[r2SCAN+rVV10] zinc-blende ZnTe(110) on cubic CsPbCl3(100): work of interfacial separation = 0.315 J/m2, shortest interatomic distance across the interface = 2.33 angstrom, interface dipole = 0.974 eV
[r2SCAN+rVV10 with HSE06 band edges] fcc Ag(100)/rock-salt NaI(100) (remark: this method failed a lab check: a barrier's change between two metals on one substrate): n-type Schottky barrier height = 1.76 eV, p-type Schottky barrier height = 2.70 eV
[r2SCAN+rVV10] cubic LiBr(100) on cubic MgSe(100), lattice match 2: work of interfacial separation = 0.228 J/m2, shortest interatomic distance across the interface = 3.08 angstrom, interface dipole = 0.00300 eV
[r2SCAN+rVV10] hexagonal Pt3In2 [P63/mmc], partner: Al(111): r2SCAN+rVV10 work of adhesion Wad with Al(111) = 3.23 J/m2, wetting ratio with the aluminum (111) surface calculated using r2SCAN with the rVV10 van der Waals correction = 1.47, interface energy with Al(111) (r2SCAN+rVV10) = -0.77 J/m2
[r2SCAN+rVV10] Im-3m W(110) on Pnma TiSi(110), fit 2: work of interfacial separation = 4.05 J/m2, shortest interatomic distance across the interface = 2.35 angstrom, contact potential across the interface = 0.941 eV
[HSE06 + spin-orbit coupling] InAs/InAs1−xPx (x = 0.875) heterojunction on InP(001): ΔEc (InAs0.125P0.875 relative to InAs) = 0.415 eV, ΔEv (InAs relative to InAs0.125P0.875) = 0.501 eV, calculated band gap of InAs = 0.319 eV, calculated band gap of InAs0.125P0.875 = 1.23 eV
[HSE06 + spin-orbit coupling] InxAl1−xN (x = 0.25)/AlxGa1−xN (x = 0.625) heterojunction on Al0.75Ga0.25N(10−10): calculated band gap of Al0.625Ga0.375N = 4.65 eV
[HSE06 with r2SCAN's spin-orbit shift] vertical SiH/PtTeSe heterostructure of monolayers: calculated band gap of PtTeSe = 1.13 eV, calculated band gap of SiH = 2.91 eV
[r2SCAN+rVV10 with HSE06 band edges] rock-salt NaI(110)/orthorhombic Ag3PS4(100) heterointerface: ΔEv (NaI relative to Ag3PS4) = -0.857 eV, ΔEc (NaI relative to Ag3PS4) = 1.32 eV
[r2SCAN+rVV10] cubic PbSe(100) on monoclinic As2Te3(201), lattice match 2: work of interfacial separation = 0.303 J/m2, shortest interatomic distance across the interface = 3.27 angstrom, interface dipole = 0.000603 eV
[r2SCAN+rVV10 with HSE06 band edges] cubic BaSnO3(110)/β-SiB3(110) heterointerface: ΔEv (BaSnO3 relative to SiB3) = -2.82 eV, ΔEc (BaSnO3 relative to SiB3) = -2.42 eV
[r2SCAN+rVV10 with HSE06 band edges] trigonal B2O3(01-11)/cubic PbSe(100) heterointerface: ΔEv (B2O3 relative to PbSe) = -5.16 eV, ΔEc (B2O3 relative to PbSe) = 3.04 eV
[r2SCAN+rVV10 with HSE06 band edges] tetragonal AgAlSe2(110)/cubic CaO(100) heterointerface: ΔEv (AgAlSe2 relative to CaO) = 0.531 eV, ΔEc (AgAlSe2 relative to CaO) = -2.47 eV
[r2SCAN+rVV10] cubic BaF2(110) on cubic BAs(110): work of interfacial separation = 0.226 J/m2, shortest interatomic distance across the interface = 3.22 angstrom, interface dipole = -0.419 eV
[HSE06 + spin-orbit coupling] In0.25Ga0.75As0.3125P0.6875/InxAl1−xP (x = 0.25) heterojunction on GaAs(001): ΔEc (In0.25Al0.75P relative to In0.25Ga0.75As0.3125P0.6875) = -0.203 eV, ΔEv (In0.25Ga0.75As0.3125P0.6875 relative to In0.25Al0.75P) = 0.544 eV, calculated band gap of In0.25Ga0.75As0.3125P0.6875 = 1.71 eV, calculated band gap of In0.25Al0.75P = 2.05 eV
[DFT (r2SCAN)] MnFe5Rh2 [Pn-3m]: elastic shear modulus = 61 GPa, E = 161 GPa
[r2SCAN+rVV10 with HSE06 band edges] I-42d CuAlSe2(101) on P63/mmc CuScO2(11-22): ΔEv (CuAlSe2 relative to CuScO2) = 1.40 eV, ΔEc (CuAlSe2 relative to CuScO2) = 0.0615 eV
[r2SCAN+rVV10 with HSE06 band edges] fcc Cu(100)/rhombohedral CaSnF6(01-12), lattice match 3 (remark: this method failed a lab check: a barrier's change between two metals on one substrate): n-type Schottky barrier height = 1.07 eV, p-type Schottky barrier height = 6.90 eV
[r2SCAN+rVV10 with HSE06 band edges] cubic TaN(100)/tetragonal Ba2OTe(001) (remark: this method failed a lab check: a barrier's change between two metals on one substrate): n-type Schottky barrier height = -0.0155 eV, p-type Schottky barrier height = 2.43 eV
[r2SCAN+rVV10 with HSE06 band edges] monolayer MoS2 on Sb(01-12) (remark: this method failed a lab check: a barrier's change between two contacts, against spectra): n-type Schottky barrier height = 0.307 eV, p-type Schottky barrier height = 1.77 eV
[hybrid DFT (HSE06)] monoclinic PbSn3O8 [P2/m]: calculated energy band gap = 1.89 eV
[DFT (r2SCAN)] hexagonal Zr2Te [P63/mmc]: average volume per atom = 24.6 Å3/atom
[HSE06 + spin-orbit coupling] AlAs1−xPx (x = 0.125)/ZnS1−xTex (x = 0.625) heterojunction on ZnSe0.9375Te0.0625(110) (remark: this method failed a lab check: barrier for electrons): ΔEc (ZnS0.375Te0.625 relative to AlAs0.875P0.125) = 0.218 eV
[DFT (r2SCAN)] tetragonal LaReN2 [P4/mmm]: theoretical density = 10.32 g/cm3, energy relative to competing phases = -18 meV atom⁻¹, E_coh per atom = 6.32 eV per atom, density of states at the Fermi energy = 0.33 per eV per atom